First-principles data

Within PBEsol ΔSCF on r2SCAN geometries, an O atom (bonded to 2 Ti at 1.73 to 2.19 Å and 1 Hf at 2.10 Å; 3.0 Å from the defect's centre; 2.1 Å into the monoclinic HfO2(010) from the electrode's outer plane) at Al on Hf's site (3.4 Å into the monoclinic HfO2(010) from the electrode's outer plane) in a stack of TiN(001)/monoclinic HfO2(010)/TiN(001) capacitor with excess oxygen (7.5 atoms/nm²) (remark: atoms' shifts narrowly missed their lab check; one small model of the interface) is found to have a core-level O 1s binding-energy shift (relative to the same atom without the defect) of 0.03 eV, an initial-state part of the O 1s shift (relative to the same atom without the defect) of 0.23 eV and a final-state (screening) part of the O 1s shift (relative to the same atom without the defect) of -0.20 eV.
An O atom (neighbours Ga at 1.83 Å (which has 4 O), Ga at 1.87 Å (4 O), In at 2.32 Å (6 O)) in amorphous In-Ga-Zn oxide (In:Ga:Zn = 2:2:1) (defect-free, quenched sample 1) was studied in r2SCAN ΔSCF (remark: not checked against measurements; a learned potential made the glass), where its core-level O 1s binding-energy shift (relative to its element's mean in the defect-free film) equals 0.01 eV.